First-principles data

| formula | case | functional | remark | (0/-) level's depth below the conduction band minimum [eV] | (-/2-) level's depth below the conduction band minimum [eV] | (0/-) level relative to the valence band maximum [eV] | (-/2-) level relative to the valence band maximum [eV] |
|---|---|---|---|---|---|---|---|
| interstitial O in amorphous Ga-Zn oxide (Ga:Zn = 2:1) | at a site where it rests at charge 0 as a peroxide ion, with O bonded to Ga at 1.92 Å, Zn at 1.96 Å, and O bonded to Ga at 1.87 Å | HSE06 (relaxed in HSE06) | a learned potential made the glass; not checked against measurements, and a related check on crystals missed; one site in one model; a lower form of another sort isn't counted | 1.61 | 2.11 | 1.18 | 0.68 |